Computed values

| formula | case | method | remark | result |
|---|---|---|---|---|
| InGaZnO₄ (amorphous, quench rate = 270 K/ps) | In atom (neighbours O at 2.03, 2.11, 2.14, 2.20 and 2.22 Å; nearest metal In at 3.19 Å; 4.32 Å from the defect) at an O vacancy with one H 3.0 Å away (charge 0; as H on metal; the missing O was bonded to 1 In, 1 Ga and 1 Zn; the metals nearest to the vacant site are Zn at 1.7 Å, In at 2.1 Å, Ga at 2.5 Å, Zn at 3.2 Å and Zn at 3.5 Å) | HSE06 on r²SCAN geometries | a learned potential made the glass; this form is never the stable one in HSE06 | net s spin on the atom (in its PAW sphere) 0.002 electrons; net p spin on the atom (in its PAW sphere) 0.001 electrons; net d spin on the atom (in its PAW sphere) 0.001 electrons |
| amorphous Ga-Zn mixed oxide with a molar Ga-to-Zn ratio of 2:1 | O atom (neighbours Ga at 1.86 Å (which has 4 O), Ga at 1.98 Å (5 O), Ga at 2.00 Å (4 O), Ga at 2.14 Å (4 O); 3.1 Å from the defect) at an O vacancy (charge +1; the missing O was bonded to 2 Ga and 1 Zn; nearest metals Ga at 1.7 Å, Zn at 2.3 Å, Ga at 3.1 Å, Ga at 3.3 Å and Ga at 3.4 Å) | DFT (r2SCAN) | a learned potential made the glass; it may ionize in a larger cell; this form is never the stable one in HSE06 | net s spin on the atom (in its PAW sphere) 0.007 electrons; net p spin on the atom (in its PAW sphere) 0.040 electrons |
| amorphous Ga-Zn oxide (Ga:Zn = 1:5) | O atom (neighbours Ga at 1.85 Å (which has 4 O), Zn at 1.96 Å (3 O), Zn at 2.00 Å (4 O), Zn at 2.01 Å (4 O); 5.38 Å from the defect) at an O vacancy holding one H (charge 0; as H on metal; the missing O was bonded to 4 Zn; nearest metals Zn at 1.8 Å, Zn at 1.9 Å, Zn at 2.1 Å, Zn at 2.4 Å and Zn at 3.6 Å) | LAK on r²SCAN geometries | a learned potential made the glass; this form is never the stable one in HSE06 | net s spin on the atom (in its PAW sphere) 0.005 electrons; net p spin on the atom (in its PAW sphere) 0.050 electrons |
| amorphous Ga-Zn mixed oxide with a molar Ga-to-Zn ratio of 5:1 | H atom (no metal; nearest O at 2.75 and 2.83 Å; H at 0.746 Å) at an O vacancy with two H 2.3 and 2.4 Å away (charge +1; as H2; the missing O was bonded to 3 Ga; the metals nearest to the vacant site are Ga at 1.7 Å, Ga at 2.6 Å, Ga at 2.8 Å, Ga at 2.9 Å and Ga at 3.4 Å) | HSE06 on r²SCAN geometries | a learned potential made the glass; this form is never the stable one in HSE06 | net s spin on the atom (in its PAW sphere) 0.001 electrons |
| amorphous Ga-Zn oxide (Ga:Zn = 1:2) | Zn atom (neighbours O at 1.94, 2.00, 2.05, 2.19 and 2.25 Å; nearest metal Ga at 2.75 Å; 4.49 Å from the defect) at an O vacancy (charge +1; the missing O was bonded to 2 Ga and 1 Zn; nearest metals Zn at 1.4 Å, Ga at 2.1 Å, Ga at 2.5 Å, Ga at 2.7 Å and Ga at 3.3 Å) | HSE06 on r²SCAN geometries | a learned potential made the glass; this form is never the stable one in HSE06 | net s spin on the atom (in its PAW sphere) 0.002 electrons; net p spin on the atom (in its PAW sphere) 0.002 electrons; net d spin on the atom (in its PAW sphere) 0.001 electrons |